O segregated to the Σ3 (112)[1-10] coherent twin STGB in body-centred cubic W, interstitial, 8.13 solute atoms per nm² by DFT (r2SCAN) → shortest O–W interatomic distance 2.07 Å, oxygen solute charge by Bader partitioning -1.32 e, extra boundary-normal displacement of the grains compared with the clean boundary (positive = expansion) 0.45 Å